DFT results

Calculations on the band of the Si-H stretch of SiH bonded to three Si (2 modes per cell) at the reacting site before the step H* + H* → H2(g) (at the two atoms of one dimer (Si-H and Si-H)) on otherwise clean Si(001)-(2×1) surface (cell covering 2.4 square nanometres) with r2SCAN+rVV10 yield a mean harmonic wavenumber weighted by IR intensity of 2165 cm⁻¹, an anharmonic frequency (Morse estimate) of 2085 cm⁻¹ and a harmonic frequency with H replaced by D of 1558 cm⁻¹.